Task: estimate the DFT (r2SCAN) result for ordered Zr0.5Ti0.5CrGe (P-62m, hexagonal).
Answer: cell volume per atom 16.0 Å^3/atom